Calculations on a sheet of CoIrCl6 (C2) (1 layer) with HSE06 yield an E_vac − E_CBM of 4.8 eV.